Computed values

r2SCAN run on Mn2ZrO6 (space group P4_2/mnm) finished: density ρ = 5.29 g/cm3, signed distance to the hull of all other phases (positive above) = 93 meV atom⁻¹, atomization energy per atom = 5.74 eV per atom
r2SCAN+rVV10 run on CuTiTeO5 (space group P2_1/c) finished: largest local moment = 0.66 Bohr magnetons, saturation magnetization = 0.00 T, E(lowest non-FM order) − E(FM) = -14.2 meV per magnetic atom
r2SCAN run on B2O3 (space group Pbcn), (110) surface plane finished: surface formation energy = 0.59 J/m² [experiment: B2O3 (phase not stated): mean surface energy = 0.096 J/m² (solid)]
r2SCAN+rVV10 run on In2WN2 (space group P6_3/mmc) finished: density ρ = 9.66 g/cm3, signed distance to the hull of all other phases (positive above) = 9 meV atom⁻¹, atomization energy per atom = 4.99 eV per atom, DOS at E_F = 0.26 per eV per atom
HSE06 run on Ca3MgTcO6 (space group R-3c) finished: calculated E_g = 3.30 eV
r2SCAN+U run on NiO(OH) (space group Cm) finished: average volume per atom = 8.2 Å3/atom
HSE06 run on Ag3Fe3Sc2O3F12 (space group R32) finished: calculated min. direct gap = 2.49 eV
r2SCAN+rVV10 run on GeSe2 (space group Pna2_1) finished: density ρ = 4.78 g/cm3, atomization energy per atom = 3.43 eV per atom [experiment: GeSe2 (layered, α-GeS2 type, P21/c): density = 4.39 g/cm³; GeSe2 (phase not stated): cohesive energy = 3.14 eV per atom (heats of formation)]
r2SCAN run on BaAgTe2 (space group P2_1/c) finished: density ρ = 6.38 g/cm3, atomization energy per atom = 3.46 eV per atom
r2SCAN+U run on Li2MoTcO6 (space group R3) finished: G = 100 GPa, Young modulus = 244 GPa
r2SCAN+DMFT at 600 K with a fixed double counting run on FePdSb2 (space group P-3m1), double counting: fixed, bands: r2scan, kelvin: 600 finished: magnetic-ion contribution to the states at the poorer edge of the DMFT gap (0 if there is no gap or a wide band sets it) = 0.00 %
r2SCAN+rVV10 run on rhombohedral perovskite CsGeBr3, (21-31) surface plane finished: surface formation energy = 0.20 J/m²
r2SCAN+DMFT at 600 K with a fixed double counting, paramagnetic run on Fe7AlN2 (space group Fm-3m), double counting: fixed, bands: r2scan, kelvin: 600 finished: DMFT gap in the paramagnetic phase = 0.0 eV, largest long-lived local moment along one axis in paramagnetic DMFT = 2.61 Bohr magnetons, largest equal-time local moment along one axis in DMFT = 2.84 Bohr magnetons
r2SCAN run on ScTi2Mn (space group P4/mmm) finished: net magnetization = 0.07 μB/atom
AMSET (on r2SCAN's bands) run on CdSiAsP (space group I2_12_12_1), light: 638, lifetime: 1, gap: HSE06, bands: semilocal finished: μ_e in the photovoltaic cell = 305.9 cm2/V·s, hole mobility μ_p in the solar cell = 243.1 cm2/V·s
r2SCAN+U run on RbFeF4 (space group Pmmn) finished: transport spin polarization for the optimal current direction = 0.00 %, largest altermagnetic splitting between spin-up and spin-down bands = 0.00 eV, average altermagnetic (AM) splitting of opposite-spin bands = 0.000 eV, energy by which the lowest altermagnetic ordering is favored over its best non-AM competitor = -0.5 meV per magnetic atom
r2SCAN run on BaClF5 (space group P2_1/m) finished: formation energy per atom = -2.17 eV per atom
r2SCAN run on V3Fe5Zn2 (space group I4/mmm) finished: density ρ = 6.78 g/cm3, signed distance to the hull of all other phases (positive above) = 243 meV atom⁻¹, atomization energy per atom = 3.91 eV per atom, DOS at E_F = 0.50 per eV per atom
r2SCAN+rVV10 run on TiRuTeO7 (space group C2) finished: average volume per atom = 10.8 Å3/atom
r2SCAN run on Mn3Fe2Pt3 (space group R-3m) (remark: the magnetic order is undecided) finished: net magnetization = 0.00 μB/atom
r2SCAN run on Cm6NiAs2 (space group P-62m) finished: formation energy per atom = -0.74 eV per atom
r2SCAN+rVV10 run on Cu2Ge2Te3 (space group R-3m) finished: formation energy per atom = 0.02 eV per atom
HSE06 run on Pb2CrO5 (space group C2/m) finished: calculated min. direct gap = 2.86 eV
r2SCAN run on Mg2NbN3 (space group C2/c) finished: net magnetization = 0.00 μB/atom